Compound; Space group; Functional; Remark; top zone-centre optical mode [1/cm]
monoclinic MgSn3O4; C2/m; MACE-MPA-0+D3(BJ) (machine-learned potential); without LO-TO splitting; 519
Co4Pd3; Immm; MEAM (force field); "doubtful: it relaxed to a cell whose proportions differ from the given one's by over 8%; without LO-TO splitting"; 312
Fe5Pt2PdNi2; Pmmm; PBEsol; without LO-TO splitting; 268
cubic PtNiAl2; Fm-3m; EAM (force field); without LO-TO splitting; 258
Mo3MnGa2C2; P3m1; PET-OMat-S (machine-learned potential); without LO-TO splitting; 592
hexagonal Y3CuAl3Si2; P-62m; PBEsol; without LO-TO splitting; 311
trigonal HgPo; P3121; PBEsol; without LO-TO splitting; 139
orthorhombic CaLaSi2; Cmcm; PBEsol; without LO-TO splitting; 363
tetragonal FeCoNi3; I4mm; PBEsol; without LO-TO splitting; 290
trigonal PdNi; P3m1; SevenNet-l3i5 (machine-learned potential); without LO-TO splitting; 288
tetragonal Mg5Ni; P4/mmm; EAM (force field); "doubtful: it relaxed to a cell whose proportions differ from the given one's by over 8%; without LO-TO splitting"; 270
orthorhombic AgBi3O4Br2; Amm2; SevenNet-0 (machine-learned potential); without LO-TO splitting; 529
tetragonal CaMgZn2Al; I-4m2; SevenNet-l3i5 (machine-learned potential); without LO-TO splitting; 236
monoclinic KFeAgF6; C2; PBEsol; without LO-TO splitting; 545
monoclinic SrScCuTe3; P21/m; PET-OMAD-S (machine-learned potential); without LO-TO splitting; 235
tetragonal Cs2AuMnBr6; I4/mmm; PBEsol; without LO-TO splitting; 268
orthorhombic Cu2SiSe3; Cmc21; MACE-MPA-0 (machine-learned potential); without LO-TO splitting; 385
trigonal Pd7Ag2; P-31m; PBEsol; without LO-TO splitting; 198
BaHfAu2Ga2; P-6m2; PBEsol; without LO-TO splitting; 202
Co2Cu2Al; I4/mmm; LDA; without LO-TO splitting; 338
MnCoGe; P-62m; MACE-MPA-0 (machine-learned potential); without LO-TO splitting; 297
orthorhombic Sc2S2Te; Immm; MACE-MPA-0 (machine-learned potential); without LO-TO splitting; 275
BaSr3Sb2O; I4mm; PBEsol; without LO-TO splitting; 270
trigonal CoPtCu4; P-3m1; PBEsol; without LO-TO splitting; 274